First-principles data

Within vdW-DF3-opt2, S12 Te2 W7 (space group Cm) is found to have a magnetic moment of 0.0 Bohr magnetons per atom.

Sc6ThHf7N14 (space group R-3) was studied in DFT-r2SCAN, where its magnetic moment equals 0.0 Bohr magnetons per atom.

Within DFT-r2SCAN, La23RuO24(O2)12 (space group Pm) (remark: the magnetic order is undecided) is found to have a magnetic moment of 0.1 Bohr magnetons per atom.

Within DFT-r2SCAN, Al1 Ge1 Nb3 Si2 Zr2 (space group P4_1) is found to have a magnetic moment of 0.0 Bohr magnetons per atom.

H6 Na4 Ru1 (space group P4/mnc) was studied in DFT-r2SCAN, where its magnetic moment equals 0.0 Bohr magnetons per atom.

Within r²SCAN+rVV10, silicon pyrophosphate (space group P6_3/m) is found to have a magnetic moment of 0.0 Bohr magnetons per atom.

Hf1 La1 O6 Ta1 (space group Pna2_1) was studied in DFT-HSE06, where its magnetic moment equals 0.0 Bohr magnetons per atom.

Co1 Mn8 Ni1 Pt6 (space group Ama2) was studied in DFT-r2SCAN (remark: the magnetic order is undecided), where its magnetic moment equals 0.0 Bohr magnetons per atom.

K1 Mo1 N12 Nb1 Si6 Ta1 (space group P-6) was studied in DFT-r2SCAN, where its magnetic moment equals 0.0 Bohr magnetons per atom.

Al3 Ge1 Pd3 Pt1 (space group R3) was studied in DFT-r2SCAN, where its magnetic moment equals 0.0 Bohr magnetons per atom.

Al2 S5 Sr2 (space group P4_12_12) was studied in DFT-HSE06, where its magnetic moment equals 0.0 Bohr magnetons per atom.

Within DFT-r2SCAN, Ba3 O5 V1 (space group P4/mmm) is found to have a magnetic moment of 0.0 Bohr magnetons per atom.

Gd1 Na1 O2 (space group R-3m) was studied in DFT-r2SCAN, where its magnetic moment equals 0.0 Bohr magnetons per atom.

Within r²SCAN+rVV10, defect pyrochlore thallium niobate is found to have a magnetic moment of 0.0 Bohr magnetons per atom.

Ag1 Cu2 S4 Ta1 (space group P-42m) was studied in DFT-r2SCAN, where its magnetic moment equals 0.0 Bohr magnetons per atom.

SrHf(BO3)2 (space group R-3) was studied in DFT-HSE06, where its magnetic moment equals 0.0 Bohr magnetons per atom.